Calculated properties

crystal; case; theory; remark; ΔE per added molecule (2.33 → 3.11 molecules/nm², ΔE < 0 favorable) [eV]
clean rutile SnO2(110) slab; ordered monolayer of the phosphonic acid C11H26NO3P (R-PO(OH)2 → RPO3H* + H*, R = 11-aminoundecyl, H* on a surface anion); optB88-vdW on rev-vdW-DF2 geometries; "not checked against measurements; sensitive to the slab's thickness; a small difference, which magnifies errors; at one density or more, a proton has passed between the heads, so the equation gives their average form; at one density or more, protons moved, so the layer isn't quite the equation's product"; -3.8